DFT results

With r2SCAN, we obtain for Ar migration by the interstitial mechanism in RuO2 (P42/mnm) (at the highest saddle for diffusion in three dimensions, Ar next to 4 Ru and 6 O, host O displaced off the lattice sites) (remark: run without spin, though r2SCAN would give the crystal moments) a q_Bader(Ar) of 0.07 e and an Ar Bader volume of 13.2 Å^3.
With r²SCAN+rVV10, we obtain for one Ar atom in a-GeO2 (static geometry at the minimum-energy site of one simulation cell, centre 2.87 Å from the closest atom of the guest-free glass, closest contact Ar···O = 2.99 Å) (remark: a learned potential made the glass) a Bader effective charge of argon of 0.00 e, a displacement of the most displaced atom of the amorphous host of 0.22 Å and a strain energy of the glass network of 0.02 eV.
With r2SCAN, we obtain for argon interstitial migration in IrSi (Pnma, no. 62) (Ar kick-out mechanism on the Si sublattice, rate-limiting saddle for [010] diffusion, 3 Ir and 4 Si around Ar, host Si relaxed off-site) a q_Bader(Ar) of -0.11 e and an Ar Bader volume of 14.6 Å^3.